DFT results

1. amorphous In-Ga-Zn-O (In:Ga:Zn = 2:2:1), Zn atom (bonded to 4 O; 3.35 Å from the defect) at interstitial H (charge +1; as a hydroxyl; nearest metals Zn at 2.5 Å, Zn at 2.6 Å, Ga at 2.7 Å, In at 2.7 Å and In at 2.9 Å): HSE06 on r2SCAN geometries (remark: such values missed their lab check; a learned potential made the glass) C_Q(⁶⁷Zn) -20.2 MHz
2. amorphous InGaZnO4 (cooled at 270 K/ps), Zn atom (bonded to 4 O; 4.00 Å from the defect) at interstitial H (charge -1; as a hydroxyl; nearest metals Ga at 2.2 Å, Ga at 2.3 Å, Ga at 2.6 Å, Zn at 2.7 Å and Ga at 2.8 Å): LAK on r2SCAN geometries (remark: such values missed their lab check; a learned potential made the glass; metals trap two of the electrons, and in HSE06 such forms are almost never as stable as charge +1; includes a lasting rearrangement of the glass) C_Q(⁶⁷Zn) 37.5 MHz
3. amorphous In-Ga-Zn-O (In:Ga:Zn = 1:2:1), Zn atom (with a share of the trapped electrons; neighbours O at 1.94, 1.96 and 2.12 Å; nearest metal In at 2.57 Å; 2.65 Å from the defect) at interstitial H (charge -1; as a hydroxyl; nearest metals Ga at 2.5 Å, Ga at 2.6 Å, Zn at 2.6 Å, In at 2.8 Å and Ga at 2.8 Å): HSE06 on r2SCAN geometries (remark: such values missed their lab check; a learned potential made the glass; it may ionize in a larger cell; metals trap two of the electrons, and in HSE06 such forms are almost never as stable as charge +1; the sign means little, as η is near 1) C_Q(⁶⁷Zn) 14.6 MHz, electric field gradient asymmetry parameter 0.98
4. amorphous In-Ga-Zn-O (In:Ga:Zn = 3:1:2), Zn atom (bonded to 4 O; 2.54 Å from the defect) at interstitial H (charge +1; as a hydroxyl; nearest metals Zn at 2.5 Å, In at 2.7 Å, Ga at 2.8 Å, Ga at 3.0 Å and In at 3.1 Å): LAK on r2SCAN geometries (remark: such values missed their lab check; a learned potential made the glass; the structure isn't a minimum in HSE06; the sign means little, as η is near 1) C_Q(⁶⁷Zn) 22.3 MHz
5. amorphous In-Zn-O with In:Zn = 2:1, Zn atom (bonded to 4 O; 3.59 Å from the defect) at an O vacancy (charge +2; the missing O was bonded to 1 In and 3 Zn; nearest metals Zn at 2.0 Å, Zn at 2.0 Å, Zn at 2.3 Å, In at 2.7 Å and In at 3.3 Å): LAK on r2SCAN geometries (remark: such values missed their lab check; a learned potential made the glass) C_Q(⁶⁷Zn) 19.0 MHz
6. amorphous In-Zn-O with In:Zn = 1:5, Zn atom (bonded to 5 O at 2.03 to 2.12 Å), defect-free, melt-quenched sample 1: r2SCAN (remark: such values missed their lab check; a learned potential made the glass) C_Q(⁶⁷Zn) 10.2 MHz, electric field gradient asymmetry parameter 0.58
7. amorphous In-Zn-O with In:Zn = 1:3, Zn atom (neighbours O at 1.99, 1.99 and 1.99 Å; H at 1.62 Å; nearest metal Zn at 2.91 Å; 1.62 Å from the defect) at interstitial H (charge -1; as H on metal; nearest metals Zn at 1.6 Å, Zn at 1.8 Å, In at 2.2 Å, Zn at 2.6 Å and Zn at 3.4 Å): HSE06 on r2SCAN geometries (remark: such values missed their lab check; a learned potential made the glass; usually not the lowest form at this charge; includes a lasting rearrangement of the glass) C_Q(⁶⁷Zn) 10.5 MHz, electric field gradient asymmetry parameter 0.69
8. amorphous In-Zn-O with In:Zn = 5:1, Zn atom (bonded to 4 O; 2.25 Å from the defect) at interstitial H (charge +1; as a hydroxyl; nearest metals Zn at 2.2 Å, In at 2.5 Å, In at 2.5 Å, Zn at 2.7 Å and In at 2.8 Å): HSE06 on r2SCAN geometries (remark: such values missed their lab check; a learned potential made the glass; the sign means little, as η is near 1) C_Q(⁶⁷Zn) -20.9 MHz
9. amorphous In-Ga-Zn-O (In:Ga:Zn = 4:1:1), Zn atom (bonded to 4 O; 3.20 Å from the defect) at interstitial H (charge -1; as a hydroxyl; nearest metals Zn at 2.2 Å, In at 2.4 Å, In at 2.6 Å, Ga at 2.7 Å and Zn at 3.2 Å): LAK on r2SCAN geometries (remark: such values missed their lab check; a learned potential made the glass; the structure isn't a minimum in HSE06; metals trap two of the electrons, and in HSE06 such forms are almost never as stable as charge +1; includes a lasting rearrangement of the glass) C_Q(⁶⁷Zn) 27.2 MHz
10. amorphous In-Ga-Zn-O (In:Ga:Zn = 1:3:6), Zn atom (bonded to 4 O; 2.39 Å from the defect) at interstitial H (charge +1; as a hydroxyl; nearest metals Zn at 2.4 Å, Ga at 2.5 Å, Zn at 2.6 Å, Zn at 2.8 Å and Zn at 2.9 Å): r2SCAN (remark: such values missed their lab check; a learned potential made the glass) C_Q(⁶⁷Zn) 30.1 MHz, electric field gradient asymmetry parameter 0.32
11. amorphous In-Ga-Zn oxide (In:Ga:Zn = 1:3:2), Zn atom (bonded to 4 O; 3.71 Å from the defect) at an O vacancy holding two H (charge 0; as two H on metals; the missing O was bonded to 1 In, 1 Ga and 2 Zn; nearest metals Zn at 1.7 Å, Ga at 1.9 Å, Zn at 2.3 Å, In at 2.4 Å and Zn at 3.5 Å): LAK on r2SCAN geometries (remark: such values missed their lab check; a learned potential made the glass) C_Q(⁶⁷Zn) 31.7 MHz
12. amorphous In-Zn-O with In:Zn = 1:1, Zn atom (bonded to 5 O; 3.30 Å from the defect) at an O vacancy holding one H (charge +1; as H on metal; the missing O was bonded to 4 In; nearest metals In at 2.1 Å, In at 2.2 Å, In at 2.2 Å, In at 2.4 Å and Zn at 3.5 Å): HSE06 on r2SCAN geometries (remark: such values missed their lab check; a learned potential made the glass) C_Q(⁶⁷Zn) -12.3 MHz
13. amorphous In-Ga-Zn-O (In:Ga:Zn = 3:1:1), Zn atom (bonded to 4 O; 2.50 Å from the defect) at interstitial H (charge -1; as H on metal; nearest metals Zn at 1.7 Å, In at 1.9 Å, Zn at 2.5 Å, Ga at 3.0 Å and In at 3.1 Å): LAK on r2SCAN geometries (remark: such values missed their lab check; a learned potential made the glass; usually not the lowest form at this charge) C_Q(⁶⁷Zn) -18.2 MHz
14. amorphous Ga-Zn-O with Ga:Zn = 2:1, Zn atom (bonded to 3 O at 1.84 to 1.90 Å), defect-free, melt-quenched sample 2: r2SCAN (remark: such values missed their lab check; a learned potential made the glass) C_Q(⁶⁷Zn) 61.5 MHz, electric field gradient asymmetry parameter 0.21
15. amorphous Ga-Zn oxide (Ga:Zn = 1:2), Zn atom (bonded to 4 O; to 5 O without the defect; 3.00 Å from the defect) at an O vacancy holding two H (charge 0; as two H on metals; the missing O was bonded to 1 Ga and 3 Zn; nearest metals Zn at 1.6 Å, Ga at 1.9 Å, Zn at 1.9 Å, Zn at 3.0 Å and Zn at 3.2 Å): HSE06 on r2SCAN geometries (remark: such values missed their lab check; a learned potential made the glass; the sign means little, as η is near 1) C_Q(⁶⁷Zn) -23.7 MHz
16. amorphous In-Ga-Zn oxide (In:Ga:Zn = 1:1:2), Zn atom (bonded to 4 O; to 5 O without the defect; 2.36 Å from the defect) at an O vacancy holding two H (charge 0; as two H on metals; the missing O was bonded to 1 In, 1 Ga and 2 Zn; nearest metals In at 1.9 Å, Zn at 2.4 Å, Zn at 2.4 Å, Ga at 2.7 Å and Zn at 3.4 Å): r2SCAN (remark: such values missed their lab check; a learned potential made the glass; includes a lasting rearrangement of the glass) C_Q(⁶⁷Zn) -22.7 MHz, electric field gradient asymmetry parameter 0.18
17. amorphous In-Ga-Zn oxide (In:Ga:Zn = 2:1:2), Zn atom (bonded to 4 O at 1.97 to 2.07 Å), defect-free, quenched sample 1: r2SCAN (remark: such values missed their lab check; a learned potential made the glass) C_Q(⁶⁷Zn) 32.7 MHz, electric field gradient asymmetry parameter 0.57
18. amorphous In-Ga-Zn-O (In:Ga:Zn = 1:4:1), Zn atom (bonded to 5 O at 1.91 to 2.41 Å), defect-free, melt-quenched sample 1: HSE06 on r2SCAN geometries (remark: such values missed their lab check; a learned potential made the glass; the sign means little, as η is near 1) C_Q(⁶⁷Zn) -24.8 MHz
19. amorphous Ga-Zn-O with Ga:Zn = 1:1, Zn atom (bonded to 4 O; 3.89 Å from the defect) at an O vacancy (charge +2; the missing O was bonded to 2 Ga and 1 Zn; nearest metals Ga at 1.9 Å, Ga at 2.0 Å, Zn at 2.2 Å, Zn at 3.1 Å and Ga at 3.2 Å): LAK on r2SCAN geometries (remark: such values missed their lab check; a learned potential made the glass) C_Q(⁶⁷Zn) 28.4 MHz
20. amorphous Ga-Zn-O with Ga:Zn = 1:5, Zn atom (bonded to 4 O; 3.09 Å from the defect) at interstitial H (charge +1; as a hydroxyl; nearest metals Ga at 2.3 Å, Zn at 2.6 Å, Ga at 2.7 Å, Zn at 2.9 Å and Zn at 3.1 Å): HSE06 on r2SCAN geometries (remark: such values missed their lab check; a learned potential made the glass) C_Q(⁶⁷Zn) -23.5 MHz
21. amorphous In-Ga-Zn-O (In:Ga:Zn = 5:1:3), Zn atom (bonded to 4 O and 1 H; to 4 O without the defect; 1.87 Å from the defect) at interstitial H (charge -1; as H on metal; nearest metals In at 1.8 Å, Zn at 1.9 Å, In at 2.3 Å, Ga at 2.5 Å and Zn at 3.4 Å): LAK on r2SCAN geometries (remark: such values missed their lab check; a learned potential made the glass; usually not the lowest form at this charge; the sign means little, as η is near 1) C_Q(⁶⁷Zn) -13.0 MHz
22. amorphous In-Ga-Zn-O (In:Ga:Zn = 5:1:6), Zn atom (bonded to 4 O; 3.61 Å from the defect) at an O vacancy (charge +2; the missing O was bonded to 2 In and 2 Zn; nearest metals In at 2.5 Å, Zn at 2.6 Å, Zn at 2.6 Å, Zn at 2.6 Å and In at 2.7 Å): r2SCAN (remark: such values missed their lab check; a learned potential made the glass) C_Q(⁶⁷Zn) -13.7 MHz, electric field gradient asymmetry parameter 0.55
23. amorphous In-Ga-Zn-O (In:Ga:Zn = 2:1:1), Zn atom (bonded to 4 O; 2.85 Å from the defect) at interstitial H (charge +1; as a hydroxyl; nearest metals Ga at 2.5 Å, Zn at 2.6 Å, In at 2.7 Å, Zn at 2.8 Å and In at 3.0 Å): LAK on r2SCAN geometries (remark: such values missed their lab check; a learned potential made the glass; includes a lasting rearrangement of the glass) C_Q(⁶⁷Zn) -37.0 MHz
24. amorphous In-Ga-Zn-O (In:Ga:Zn = 4:2:3), Zn atom (bonded to 3 O; to 4 O without the defect; 1.86 Å from the defect) at an O vacancy (charge 0; the missing O was bonded to 1 In, 1 Ga and 1 Zn; nearest metals In at 1.4 Å, Zn at 1.9 Å, Zn at 2.7 Å, Ga at 3.1 Å and In at 3.4 Å): LAK on r2SCAN geometries (remark: such values missed their lab check; a learned potential made the glass; the sign means little, as η is near 1) C_Q(⁶⁷Zn) 18.3 MHz
25. amorphous In-Ga-Zn-O (In:Ga:Zn = 3:2:1), Zn atom (bonded to 5 O; 3.48 Å from the defect) at an O vacancy (charge 0; the missing O was bonded to 3 In and 1 Ga; nearest metals In at 1.4 Å, Ga at 2.1 Å, In at 2.3 Å, In at 2.6 Å and Zn at 3.3 Å): r2SCAN (remark: such values missed their lab check; a learned potential made the glass; it may ionize in a larger cell) C_Q(⁶⁷Zn) 18.2 MHz, electric field gradient asymmetry parameter 0.40
26. amorphous In-Ga-Zn-O (In:Ga:Zn = 1:1:4), Zn atom (bonded to 4 O; 3.64 Å from the defect) at an O vacancy holding one H (charge -1; as H on metal; the missing O was bonded to 1 Ga and 3 Zn; nearest metals Ga at 1.7 Å, Zn at 2.0 Å, Zn at 2.5 Å, Zn at 2.6 Å and Zn at 3.3 Å): LAK on r2SCAN geometries (remark: such values missed their lab check; a learned potential made the glass; it may ionize in a larger cell; metals trap two of the electrons, and in HSE06 such forms are almost never as stable as charge +1; includes a lasting rearrangement of the glass; the sign means little, as η is near 1) C_Q(⁶⁷Zn) 12.0 MHz